Formula; Case; Functional; Remark; Result
fluorinated (-111) surface of monoclinic HfO₂ with 18.3 F atoms per nm²; Mo atom (bonded to 2 O and 2 Cl, and to F of the surface) of intact adsorbed MoO2Cl2, adsorbed at a surface density of 0.76 × 10¹⁴ per cm²; PBEsol ΔSCF on r²SCAN+rVV10 geometries; "its lab check passed, but had no case like this; the surface is metastable, as it has a lower form; its calibration, in a metal, may not carry over; a bond of the surface opens; less sure, as electrons probably drifted into a level that the hole pulls down; functionals disagree widely; less sure for a transition metal in a compound"; binding energy Eb of the molybdenum 3d5/2 level with respect to the vacuum level of the surface without adsorbates (calibrated to one measured line) 239.24 eV
O-covered Mo(110) (0.50 ML, threefold sites, 2×1); "surface Mo atom (bonded to 2 O and 10 Mo, and to N of the adsorbate; 1.0 Å below the adsorbate-free surface's top heavy atom) beside intact adsorbed pyridine, adsorbed at a surface density of 0.89 × 10¹⁴ per cm²"; RPBE ΔSCF on r²SCAN+rVV10 geometries; its lab check passed, but had no case like this; "molybdenum 3d5/2 electron binding energy below the Fermi level after calibration against a single experimental peak 228.36 eV; ΔBE(Mo 3d5/2) vs. the substrate peak 0.47 eV"